PBEsol gives orthorhombic Mg2Cu2SiGeO8 (No. 44) (under biaxial strain of +3.6% in the (100) plane) a longest Si–X distance (X = first-shell neighbor) of 1.687 Å and a strain perpendicular to the (100) plane of -2.701 %.
PBEsol predicts that orthorhombic MgSiN2 (No. 33) has a longest Si–X distance (X = first-shell neighbor) of 1.763 Å.
rev-vdW-DF2 predicts that orthorhombic PbSiCSn (No. 25) (+1% [010] uniaxial strain) has a longest Si–X distance (X = first-shell neighbor) of 1.836 Å and a mean lateral strain ε_lat of -0.156 %.
PBE predicts that orthorhombic ordered Ge0.5Si2.5C (No. 25) (under biaxial strain of -0.5% in the (001) plane) has a longest Si–X distance (X = first-shell neighbor) of 2.312 Å and a strain perpendicular to the (001) plane of 0.435 %.